Calculated properties

Within r²SCAN, the N-P pair (interstitial N and P on Mo's site) in Mo (space group Im-3m) (108-site supercell, 3.52 Å apart, sharing 2 host neighbours, N beside 6 Mo) is found to have a change in total relaxation volume on association of the two defects of 0.1 Å3, a greatest distance moved by a host atom of 0.37 Å, a net Bader charge of nitrogen of -1.50 e, a minimum N-Mo distance of 1.93 Å, a net Bader charge of phosphorus of -1.00 e and a minimum P-Mo distance of 2.66 Å.